Computed values

When the (0 1 0) face of UBaO4 in Pbcm (Ba-terminated, with 2 O beneath, from the bulk band edges) is calculated with hybrid DFT (HSE06), the CBM depth below vacuum is 0.91 eV. We ran hybrid DFT (HSE06) on the (1 1 0) face of SnHg2SiP4 in I-4 (P-terminated, with HgSn beneath, from the bulk band edges) and found that its CBM depth below vacuum is 4.24 eV. When the (01-12) face of SrBa2TeO6 in R-3 (terminated by 2 O, with SrTe beneath, from the bulk band edges) is calculated with DFT (r2SCAN), the CBM depth below vacuum is 0.95 eV. When the (1 0 3) face of SnBeCu2Se4 in I-4 (Sn-terminated, with Se beneath, from the bulk band edges) is calculated with hybrid DFT (HSE06), the CBM depth below vacuum is 4.33 eV. When the (10-17) face of ordered Ba0.8Ca0.2S in R-3m (terminated by half a plane of S, with Ba, S, Ba, S and Ca beneath, from the bulk band edges) is calculated with r2SCAN+rVV10, the CBM depth below vacuum is 2.34 eV. We ran r2SCAN+rVV10 on the (0001) face of GeAs4Se7 in P-3m1 (Se-terminated, with As, Se and As beneath, from the bulk band edges) and found that its CBM depth below vacuum is 4.72 eV. We ran hybrid DFT (HSE06) on the (11-1) surface of C2H8Cl2CuN4 in C2/c (ending in 3 N over H2N, from the bulk band edges) and found that its CBM depth below vacuum is 4.29 eV. When the (1 0 -2) face of NiNdB5O10 in P2_1/c (O-terminated, with Nd beneath, from the bulk band edges) is calculated with hybrid DFT (HSE06) (remark: 4f levels left out), the CBM depth below vacuum is 1.59 eV. When the (01-120) face of Al4CdSb4S in R3m (CdS-terminated, with Al4Sb4 beneath, from the bulk band edges) is calculated with r2SCAN+rVV10, the CBM depth below vacuum is 4.17 eV. When the (11-20) surface of Cs3B6H12Se4Br in P63mc (ending in 2 H over Cs, from the bulk band edges) is calculated with DFT (r2SCAN), the CBM depth below vacuum is 0.46 eV. When the (100) surface of RbInP2O7 in P21/c (ending in O over O and PO, from the bulk band edges) is calculated with DFT (r2SCAN), the CBM depth below vacuum is 2.97 eV. When the (1 0 1) face of ZnBa2F6 in I4/mmm (terminated by half a plane of F, with Ba beneath, from the bulk band edges) is calculated with hybrid DFT (HSE06), the CBM depth below vacuum is 1.04 eV. We ran hybrid DFT (HSE06) on the (0 0 1) face of Na3BS3 in C2/c (terminated by half a plane of Na, with BS3 beneath, from the bulk band edges) and found that its CBM depth below vacuum is 0.82 eV. We ran DFT (r2SCAN) on the (0 0 1) face of HgNd2O4 in C2/m (O-terminated, with Hg beneath, from the bulk band edges) (remark: 4f levels left out) and found that its CBM depth below vacuum is 3.52 eV. When the (1 0 0) face of MgAlO5P in P2_1/c (Mg-terminated, with O beneath, from the bulk band edges) is calculated with hybrid DFT (HSE06), the CBM depth below vacuum is 1.39 eV. When the (100) surface of MgZnS2 in P-4m2 (ending in MgS over ZnS, from the bulk band edges) is calculated with hybrid DFT (HSE06), the CBM depth below vacuum is 2.86 eV. When the (001) surface of Y4Al2O9 in P21/c (ending in O over O and Y, from the bulk band edges) is calculated with DFT (r2SCAN), the CBM depth below vacuum is 1.39 eV. We ran hybrid DFT (HSE06) on the (2 0 1) face of As2TeSe2 in C2/m (Se-terminated, with Se and AsTe beneath, from the bulk band edges) and found that its CBM depth below vacuum is 4.37 eV. When the (10-1) surface of Sb4Se3S3 in P21/m (ending in Se over Se, from the bulk band edges) is calculated with hybrid DFT (HSE06), the CBM depth below vacuum is 4.50 eV. When the (10-17) face of TeSe2 in R-3m (Se-terminated, with Te beneath, from the bulk band edges) is calculated with hybrid DFT (HSE06), the CBM depth below vacuum is 4.96 eV. When the (1 0 0) face of Zn2Si2AsP3 in C2 (terminated by half a plane of P, with ZnSi beneath, from the bulk band edges) is calculated with DFT (r2SCAN), the CBM depth below vacuum is 4.32 eV. When the (0 0 1) face of Cu3Ba2LiO6 in Fmmm (terminated by half a plane of Ba, with 2 O beneath, from the bulk band edges) is calculated with hybrid DFT (HSE06), the CBM depth below vacuum is 0.79 eV. When the (1 2 0) face of Ti3Ba4O10 in Fmm2 (terminated by half a plane of O, with BaO, Ti, half a plane of O, BaO, 2 O, Ti, half a plane of O and BaO beneath, from the bulk band edges) is calculated with hybrid DFT (HSE06), the CBM depth below vacuum is 2.12 eV. When the (1 0 0) face of α-SrCN2 (N-terminated, with Sr beneath, from the bulk band edges) is calculated with DFT (r2SCAN), the CBM depth below vacuum is 0.77 eV. We ran r2SCAN+rVV10 on the (1 0 0) face of InCuSiTe4 in I-4 (terminated by half a plane of Te, with half a plane of Te and CuInSi beneath, from the bulk band edges) and found that its CBM depth below vacuum is 4.17 eV. We ran DFT (r2SCAN) on the (1 0 0) face of KYSe2O6 in Pnma (Se-terminated, with O, 2 O and Y beneath, from the bulk band edges) and found that its CBM depth below vacuum is 1.65 eV. When the (010) surface of Ge(SO3)2 in P21/c (ending in O over O, S, O and Ge, from the bulk band edges) is calculated with hybrid DFT (HSE06), the CBM depth below vacuum is 5.69 eV. We ran r2SCAN+rVV10 on the (1 0 1) face of rutile-type CaCl2 (Cl-terminated, with Ca beneath, from the bulk band edges) and found that its CBM depth below vacuum is 1.89 eV. When the (10-11) face of hexagonal delafossite FeAgO2 (terminated by half a plane of Fe, with O beneath, from the bulk band edges) is calculated with hybrid DFT (HSE06), the CBM depth below vacuum is 2.78 eV. We ran DFT (r2SCAN) on the (1 0 0) face of K2NaN3H6 in P4_2/m (Na-terminated, with 2 H (out of NaNH2), 2 H, 3 N, 2 H and 4 K beneath, from the bulk band edges) and found that its CBM depth below vacuum is 1.62 eV. When the (2-1-16) face of IrInSe3 in R-3 (Se-terminated, with Se and In2Ir2Se2 beneath, from the bulk band edges) is calculated with hybrid DFT (HSE06), the CBM depth below vacuum is 4.94 eV. When the (0001) face of MgCa4Te5 in R-3m (terminated by half a plane of Mg, with Te beneath, from the bulk band edges) is calculated with hybrid DFT (HSE06), the CBM depth below vacuum is 2.65 eV.